Computed values

| Formula | System | Method | Remark | Result |
|---|---|---|---|---|
| HF2⁻-mediated Ge–O bond scission in the GeO2 model cluster GeCl2(OH)-OGeH3 in water | 3 extra explicit H2O, [etchant] = 1 M, associative pathway | PBE0-D3(BJ)/SMD//B3LYP-D4 | this method missed its lab check; the change with temperature is unreliable | log10 of the per-bond transition state theory rate in s⁻¹ at 80 °C in 1 M etchant 5.3 |
| the aqueous cleavage of the Si-N bond of Si(NH2)2F-NHSiH3 (a cluster model of silicon nitride) by F⁻ | 4 further explicit waters, etchant at 1 mol/L, associative path | LC-ωPBE-D3(BJ)/SMD//B3LYP-D4 | this method missed its lab check; the change with temperature is unreliable; probably overstates the barrier, as another protonated group would leave first; ωB97M-V's Si-N barriers are far below those from measured etch rates | log10 of the per-bond transition state theory rate in s⁻¹ at 80 °C in 1 M etchant -0.1 |
| H3O⁺-mediated Ti–O bond hydrolysis in Ti(OH)2F–OTi(OH)3 (TiO2 cluster model) in aqueous solution | extra explicit H2O: 3, etchant: 1 mol/L, reaction type: hydrolysis | PBE0-D3(BJ)/SMD//B3LYP-D4 | this method missed its lab check; the change with temperature is unreliable; the metal has fewer neighbors than in many solids, so may react far more easily than its film; the metal may hold too few waters; ωB97M-V's barriers on metals are below measured ones; forms with a further bridge, which can be much lower, were left out | log10 of the per-bond transition state theory rate in s⁻¹ at 80 °C in 1 M etchant 5.8; log10 of the per-bond transition state theory rate in s⁻¹ at 160 °C in 1 M etchant 5.1 |
| NH3-assisted oxidation by H2O2 in water of the Ge-Si bond in a GeH2(SiH3)-SiH3 cluster representing SiGe | +3 explicit H2O, [preassociated etchant] = 1 M, stepwise oxidation | ωB97M-V/C-PCM//B3LYP-D4 | this method missed its lab check; the change with temperature is unreliable; the vibrations don't confirm a saddle; ωB97M-V's barriers for Ge and SiGe are far above those from measured etch rates | log10 of the pseudo-first-order Eyring rate constant per bond in s⁻¹ at 80 °C and 1 mol/L preassociated etchant -1.1 |
| OH⁻-mediated Ge–Si bond scission in the SiGe model cluster GeH(SiH3)F-SiH3 in water | 3 extra explicit H2O, [etchant] = 1 M, associative pathway | r2SCAN-D4/SMD//B3LYP-D4 | this method missed its lab check; the change with temperature is unreliable; rough, as its top isn't a saddle; a lower path may exist; ωB97M-V's barriers for Ge and SiGe are far above those from measured etch rates | log10 of the per-bond transition state theory rate in s⁻¹ at 80 °C in 1 M etchant -10.4 |
| aqueous cleavage of the Al-O bond of [Al(H2O)5-OH2]³⁺ by water | model with 3 extra explicit waters, water-for-water substitution in pure water | PBE0-D3(BJ)/SMD//B3LYP-D4 | this method missed its lab check; the change with temperature is unreliable; continuum solvation is poor at so high a charge; ωB97M-V's barriers on metals are below measured ones | log10 of the pseudo-first-order Eyring rate constant per bond in s⁻¹ at 80 °C in pure water 4.9; log10 of the pseudo-first-order Eyring rate constant per bond in s⁻¹ at 160 °C in pure water 6.5 |
| HF2⁻-induced splitting of the Zr–N bond in the oxidized zirconium nitride surface model Zr(OH)3-NH2 under aqueous conditions | 3 additional explicit water molecules, 1 M etchant, pathway in which the metal first binds the incoming group | LC-ωPBE-D3(BJ)/SMD//B3LYP-D4 | this method missed its lab check; the change with temperature is unreliable; the metal has fewer neighbors than in many solids, so may react far more easily than its film; the metal may hold too few waters; ωB97M-V's barriers on metals are below measured ones | log10 of the per-bond transition state theory rate in s⁻¹ at 80 °C in 1 M etchant 5.9 |
| BF2-OSi(OH)3 + HF + H3O⁺ reaction in water (B-O cleavage, borosilicate glass cluster model) | associative route in 1 M pre-associated etchant with 3 extra explicit solvent waters | LC-ωPBE-D3(BJ)/SMD//B3LYP-D4 | this method missed its lab check; the change with temperature is unreliable; rough, as its top isn't a saddle | log10 of the pseudo-first-order Eyring rate constant per bond in s⁻¹ at 80 °C and 1 mol/L preassociated etchant 3.4 |
| the aqueous cleavage of the Si-H bond of Si(SiH3)(CH3)(OH)-H (a cluster model of silicon with carbon) by OH⁻ | 3 further explicit waters, etchant at 1 mol/L, associative path | DLPNO-CCSD(T)/CBS//B3LYP-D4 plus ωB97M-V/SMD solvation | this method missed its lab check; the change with temperature is unreliable | log10 of the per-bond transition state theory rate in s⁻¹ at 80 °C in 1 M etchant 2.8 |
| the aqueous cleavage of the Si-O bond of Si(CH3)3-OSi(OH)3 (a cluster model of a silylated oxide or low-k film) by H3PO4 | 3 further explicit waters, etchant at 1 mol/L, direct path with no adduct | ωB97M-V/C-PCM//B3LYP-D4 | this method missed its lab check; the change with temperature is unreliable | log10 of the per-bond transition state theory rate in s⁻¹ at 80 °C in 1 M etchant -4.8; log10 of the per-bond transition state theory rate in s⁻¹ at 160 °C in 1 M etchant -3.4 |
| H3O⁺-assisted aqueous reaction of HF with the low-k SiOCH model cluster Si(OSiH3)(CH3)2-OSiH3 that breaks the Si–O bond | direct mechanism with no adduct intermediate, 3 additional explicit waters, preformed etchant complex at 1 mol/L | PBE0-D3(BJ)/SMD//B3LYP-D4 | this method missed its lab check; the change with temperature is unreliable | log10 of the pseudo-first-order Eyring rate constant per bond in s⁻¹ at 80 °C and 1 mol/L preassociated etchant -1.2 |
| the aqueous cleavage of the Ge-O bond of Ge(OH)3-OGe(OH)3 (a cluster model of GeO2) by water (helped by NH3) | 3 further explicit waters, etchant at 1 mol/L, associative path | ωB97M-V/C-PCM//B3LYP-D4 | this method missed its lab check; the change with temperature is unreliable | log10 of the per-bond transition state theory rate in s⁻¹ at 80 °C in 1 M etchant 6.2 |
| the aqueous cleavage of the Si-N bond of SiF3-NHSiH3 (a cluster model of silicon nitride) by water | 3 further explicit waters, in pure water, associative path | ωB97M-V/C-PCM//B3LYP-D4 | this method missed its lab check; the change with temperature is unreliable; ωB97M-V's Si-N barriers are far below those from measured etch rates | log10 of the pseudo-first-order Eyring rate constant per bond in s⁻¹ at 80 °C in pure water 7.0; log10 of the pseudo-first-order Eyring rate constant per bond in s⁻¹ at 160 °C in pure water 6.7 |
| aqueous Si–C hydrolysis by H2O in SiC or SiCO modeled as a Si(OH)F2-CH2SiH3 cluster | 3 additional explicit water molecules, pure water, associative mechanism | PBE0-D3(BJ)/SMD//B3LYP-D4 | this method missed its lab check; the change with temperature is unreliable | log10 of the pseudo-first-order Eyring rate constant per bond in s⁻¹ at 80 °C in pure water -12.0; log10 of the pseudo-first-order Eyring rate constant per bond in s⁻¹ at 160 °C in pure water -9.0 |
| aqueous cleavage of the In-O bond of In(OH)2(H2O)-OGa(OH)2(H2O) (a cluster model of an oxide of In, Ga, Zn or Sn, such as IGZO or ITO) by oxalic acid | 3 additional explicit water molecules, 1 M etchant, pathway in which the metal first binds the incoming group | PBE0-D3(BJ)/SMD//B3LYP-D4 | this method missed its lab check; the change with temperature is unreliable; the metal has fewer neighbors than in many solids, so may react far more easily than its film; the metal may hold too few waters; ωB97M-V's barriers on metals are below measured ones; forms with a further bridge, which can be much lower, were left out | log10 of the per-bond transition state theory rate in s⁻¹ at 80 °C in 1 M etchant 3.2 |
| OH⁻-mediated Si–Ge bond scission in the SiGe model cluster Si(SiH3)2(OH)-GeH3 in water | direct mechanism with no adduct intermediate, 3 additional explicit waters, etchant concentration 1 mol/L | LC-ωPBE-D3(BJ)/SMD//B3LYP-D4 | this method missed its lab check; the change with temperature is unreliable; ωB97M-V's barriers for Ge and SiGe are far above those from measured etch rates | log10 of the per-bond transition state theory rate in s⁻¹ at 80 °C in 1 M etchant 3.6 |
| the aqueous cleavage of the Si-O bond of Si(OH)F2-OSiH3 (a cluster model of SiO2) by water (helped by acetic acid) | 3 further explicit waters, etchant at 1 mol/L, associative path | r2SCAN-D4/SMD//B3LYP-D4 | this method missed its lab check; the change with temperature is unreliable | log10 of the per-bond transition state theory rate in s⁻¹ at 80 °C in 1 M etchant 6.2 |
| H3O⁺-mediated Si–O bond hydrolysis in Si(OSiH3)3–OSiH3 (SiO2 cluster model) in aqueous solution | 3 extra explicit H2O, [etchant] = 1 M, associative pathway | PBE0-D3(BJ)/SMD//B3LYP-D4 | this method missed its lab check; the change with temperature is unreliable; the vibrations don't confirm a saddle; probably too high, as the hydronium must stay beside the bond | log10 of the per-bond transition state theory rate in s⁻¹ at 80 °C in 1 M etchant -3.9; log10 of the per-bond transition state theory rate in s⁻¹ at 160 °C in 1 M etchant -2.9 |
| oxidative attack by aqueous H2O2 on the Ge–H bond of the Ge model cluster GeH(GeH3)(OH)-H | single-step oxidation in 1 M etchant, 3 extra water molecules treated explicitly | PBE0-D3(BJ)/SMD//B3LYP-D4 | this method missed its lab check; the change with temperature is unreliable; B3LYP-D4 and ωB97M-V disagree, so the saddle may be misplaced; ωB97M-V's barriers for Ge and SiGe are far above those from measured etch rates | log10 of the per-bond transition state theory rate in s⁻¹ at 80 °C in 1 M etchant -6.9 |
| the aqueous cleavage of the Zr-O bond of Zr(OH)3-OSi(OH)3 (a cluster model of a silicate of Zr) by HF2⁻ | 3 further explicit waters, etchant at 1 mol/L, a path on which the metal first binds the new group | ωB97M-V/C-PCM//B3LYP-D4 | this method missed its lab check; the change with temperature is unreliable; the metal has fewer neighbors than in many solids, so may react far more easily than its film; the metal may hold too few waters; ωB97M-V's barriers on metals are below measured ones; forms with a further bridge, which can be much lower, were left out | log10 of the per-bond transition state theory rate in s⁻¹ at 80 °C in 1 M etchant 3.3 |
| the aqueous cleavage of the Si-N bond of Si(NH2)3-NHSiH3 (a cluster model of silicon nitride) by acid hydrolysis with H3O⁺ | 3 further explicit waters, etchant at 1 mol/L, associative path | LC-ωPBE-D3(BJ)/SMD//B3LYP-D4 | this method missed its lab check; the change with temperature is unreliable; probably overstates the barrier, as another protonated group would leave first; another path, with a much lower barrier, may be taken instead; ωB97M-V's Si-N barriers are far below those from measured etch rates | log10 of the per-bond transition state theory rate in s⁻¹ at 80 °C in 1 M etchant 4.3; log10 of the per-bond transition state theory rate in s⁻¹ at 160 °C in 1 M etchant 5.7 |
| NH3-assisted Ge-Si hydrolysis step in aqueous etching of SiGe (modeled by the GeH2(SiH3)-SiH3 cluster) | direct mechanism with no adduct intermediate, 3 additional explicit waters, etchant concentration 1 mol/L | PBE0-D3(BJ)/SMD//B3LYP-D4 | this method missed its lab check; the change with temperature is unreliable; ωB97M-V's barriers for Ge and SiGe are far above those from measured etch rates | log10 of the per-bond transition state theory rate in s⁻¹ at 80 °C in 1 M etchant -11.2 |
| the aqueous cleavage of the Si-Ge bond of SiH(GeH3)(OH)-GeH3 (a cluster model of SiGe) by OH⁻ | 3 further explicit waters, etchant at 1 mol/L, associative path | DLPNO-CCSD(T)/CBS//B3LYP-D4 plus ωB97M-V/SMD solvation | this method missed its lab check; the change with temperature is unreliable; ωB97M-V's barriers for Ge and SiGe are far above those from measured etch rates | log10 of the per-bond transition state theory rate in s⁻¹ at 80 °C in 1 M etchant 3.3 |
| aqueous HF2⁻ etch step that breaks the Al-N bond of [Al(OH)3-NH2]⁻ (model cluster for AlN in caustic solution) | 3 additional explicit water molecules, 1 M etchant, pathway in which the metal first binds the incoming group | ωB97M-V/C-PCM//B3LYP-D4 | this method missed its lab check; the change with temperature is unreliable; continuum solvation is poor at so high a charge; the metal has fewer neighbors than in many solids, so may react far more easily than its film; the metal may hold too few waters; ωB97M-V's barriers on metals are below measured ones | log10 of the per-bond transition state theory rate in s⁻¹ at 80 °C in 1 M etchant 10.6 |